DFT results

Y2Pd4GaSn3 (P-4m2) / DFT (r2SCAN) / energy width ΔE of the hyperbolic window 0.00 eV / average interband contribution to Im(ε) in the 800–2500 nm range 29
BaRhSbO6 (P312) / DFT (r2SCAN) / B/G 2.51 / speed of longitudinal sound waves 5.13 km/s / shear-wave speed cs 2.62 km/s / average speed of sound 2.93 km/s / Debye temperature θD 351 K / minimum lattice contribution to the thermal conductivity 0.93 W m⁻¹ K⁻¹